Computed values

formula & space group & system & theory & remark & result \\
\hline
Pb3Si5C4Ge4 & Pm & - & PBEsol & - & theoretical density 6.555 g/cm3; average nearest-neighbour interatomic distance 2.135 angstrom; lattice constant a 5.599 angstrom; cell length b 3.167 angstrom; cell length c 15.73 angstrom; conventional-cell β 91.05 ° \\
GeSb$_{2}$SeTe$_{3}$ & - & atomically thin sheet, +1% uniaxial strain along a shortest lattice vector & PBE0@PBE & - & computed smallest direct gap 1.776 eV \\
Ni$_{2}$Co$_{2}$Si$_{7}$Ge & Fmm2 & - & GFN1-xTB (tight binding) & - & average volume per atom 14.3 A^3/atom \\
GeBi$_{2}$Te$_{4}$ & - & atomically thin sheet, +2% uniaxial strain along a shortest lattice vector, other dimensions held & WC & doubtful & electron affinity (EA) 4.53 eV \\
V2Se3Te & - & sheet & PBEsol & doubtful & ionisation energy 5.15 eV \\
MoNbSe$_{3}$Te & P3m1 & +0.8% biaxial strain in the (0001) plane & LDA & - & average volume per atom 21.8 A^3/atom \\
Ruddlesden-Popper Sr2SnO4 & I4/mmm & +2% biaxial strain in the (001) plane & r²SCAN & - & perpendicular strain ε$_{⊥}$ along the (001) normal -1.230 % \\
double perovskite Cs2AgAsCl6 & Fm-3m & +2.4% uniaxial strain along [001] & HSE06@PBE & - & computed electronic band gap 2.24 eV \\